Calculated properties

r2SCAN+rVV10 run on beta-Sr₂GeN₂ finished: b-axis plasma frequency = 0.28 eV, intraband plasma frequency for c-axis polarisation = 0.61 eV, ωp (maximum over directions) = 1.06 eV
r2SCAN+rVV10 run on NbS3-HP in P21/m finished: b-axis plasma frequency = 3.28 eV, intraband plasma frequency for c-axis polarisation = 0.25 eV, ωp (maximum over directions) = 3.28 eV